DFT results

formula  space group  case  functional  result
CdSb (cadmium monoantimonide)  Pbca, No. 61  (010) surface, film thickness 12.2 Å  PET-OMAD-S+D3(BJ) (machine-learned potential)  specific surface energy 0.70 J/m2
Li2VO2F  -  (100) film, about 9 Å thick (on the ordered crystal's own axes), with Ni for the outermost V  DFT-LDA  density of states within about 0.2 eV of the Fermi energy 0.369 states/eV per atom; spin polarization P close to the Fermi level -8.74 %; highest spin moment of any atom 1.034 Bohr magnetons
Si<sub>4</sub>C<sub>3</sub>Ge  P6<sub>3</sub>mc, No. 186  neutral vacancy on the silicon sublattice (V<sub>Si</sub>) (site 1 of 2), pure-element reservoirs, 32-atom supercell  PET-OMat-S (machine-learned potential)  defect formation enthalpy ΔH<sub>f</sub> 3.79 eV
InAlPAs (11-20)  R3m, No. 160  film thickness 6.1 Å  hybrid DFT (HSE06)  computed minimum direct band gap 1.060 eV